Computed values

[r2SCAN] Hf₂MoIr (P4/mmm): real part of the dielectric function at 633 nm = 4.9, ε2 at 633 nm = 19